Calculated properties

Calculations on a (100) slab of orthorhombic TaRh intermetallic (Pmma, #51) (6.8 Å slab) with DFT (r2SCAN) yield a surface energy per unit area of 2.5 J m-2.
Calculations on the (11-20) surface of PdNi (P3m1) (6.6 Å film) with hybrid DFT (HSE06) yield a calculated band gap of 0.0 eV.
With vdW-DF3-opt2, we obtain for the (001) surface of SrP2 (P21/c) (5.9 Å film) a conduction band minimum below the vacuum level of 3.4 eV.
Calculations on the (100) surface of Pd4BiAs3 (Imm2) (9.7 Å film) with hybrid DFT (HSE06) yield a work function of 4.7 eV.
Calculations on monoclinic Cl1 Cs2 H1 O1 (P2<sub>1</sub>/m, #11) with MACE-MPA-0 (machine-learned potential) yield a mean atomic volume of 30 Å3/atom.
With r2SCAN+rVV10, we obtain for W2Mo (Cmcm) a N(E) within ~0.2 eV of E<sub>F</sub> of 0.442 states/eV per atom.
Calculations on Ti5Pt5Ge3Si2 (R3m) with DFT-PBEsol yield a calculated largest E<sub>g</sub> near the Fermi energy of 0.889 eV and a calculated gap between the highest occupied and lowest unoccupied levels of 0.889 eV.
With r2SCAN+SOC, we obtain for MgPtIn (I4mm) a N(E) within ~0.2 eV of E<sub>F</sub> of 0.285 states/eV per atom and a mean Fermi velocity ⟨v<sub>F</sub>⟩ of 8.682 10⁵ m/s.